Computed values

TaNa₃SSe₃ [#160]
functional: SCAN
remark: doubtful: it includes the strain energy of another functional's geometry
ΔE_f: -1.1 eV/atom

YGaO3 [R32]
functional: GGA-PBEsol
ΔE_f: -2.6 eV/atom

ScSb₃Se₄Te₂ [#6]
functional: r2SCAN+rVV10
ΔE_f: -0.6 eV/atom

CdGa2Se4 [P-42m]
functional: TM
ΔE_f: -0.6 eV/atom

CuCeOS [#129]
functional: MACE-MPA-0 (machine-learned potential)
ΔE_f: -2.0 eV/atom

InPdPtZr [#216]
functional: rMS-RPBEl
ΔE_f: -0.8 eV/atom

AlCo₂Ge₂ [#164]
functional: SCAN
remark: doubtful: it includes the strain energy of another functional's geometry
ΔE_f: -0.3 eV/atom

Rh₄ZrHfMg₂ [#123]
functional: LDA
ΔE_f: -0.8 eV/atom

Pb₂K₂Se₃ [#12]
functional: GGA-PBEsol
ΔE_f: -0.7 eV/atom

In₂MgGeO₆ [#146]
functional: r²SCAN
ΔE_f: -2.1 eV/atom

LaNbS4 [I41/a]
functional: MACE-MPA-0 (machine-learned potential)
ΔE_f: -1.3 eV/atom

MgHfF6 [R-3]
functional: LDA
remark: doubtful: it includes the strain energy of another functional's geometry
ΔE_f: -4.0 eV/atom

TaHfAsP [#186]
functional: LDA
remark: doubtful: it includes the strain energy of another functional's geometry
ΔE_f: -0.9 eV/atom

Pb₃SnSe₂Te₂ [#42]
functional: HSE
ΔE_f: -0.5 eV/atom

Zn₃TeN₄ [#121]
functional: GGA-PBEsol
ΔE_f: 0.2 eV/atom

YCa₂S₃ [#164]
functional: HSE
ΔE_f: -2.3 eV/atom